formula & space group & system & functional & Seebeck coefficient at 900 K (doping 1e+21 per cm³) [μV/K] \\
\hline
trigonal Ag2 O4 Sc1 Y1 & P-3m1, no. 164 & CB electrons & HSE06+SOC & -98 \\